[DFT-LDA] AgAl intermetallic in #42, point defect Pb_Ag (site 2 of 4), sublattice concentration 1/12: density of states N(E) averaged over approximately EF ± 0.4 eV = 0.374 states/eV per atom
[DFT-LDA] Cs2SeF4Cl2 in I4/m, (101) surface, 11.6 Å film: conduction band minimum below the vacuum level = 3.2 eV
[DFT-LDA] Ba2ZnBi2 intermetallic in #15, point defect S_Bi, sublattice concentration 1/12: energy of substitution = -1.2 eV
[r²SCAN] Cu5Au3In intermetallic in #44: cell volume per atom = 15 Å³ per atom
[HSE12s] wurtz-stannite Ag2HgGeS4 in #31: calculated energy gap = 1.5 eV
[r²SCAN] PtAgCuAl9 intermetallic in #99, point defect Pt_Cu^{0}, vs. pure elements, 48 atoms/cell: energy of formation = -1.9 eV
[r²SCAN] MoRu in C2: shortest interatomic distance = 2.610 Å
[r²SCAN] MoIrSi in Pnma, neutral Ir vacancy, 24-atom cell: average nearest-neighbor outward relaxation at the defect site = -0.170 Å, largest displacement magnitude among host-lattice atoms = 0.269 Å